{"compound": "strontium zinc oxide", "space_group": "No. 152", "method": "vdW-DF-cx", "formation energy [eV per atom]": -2.3}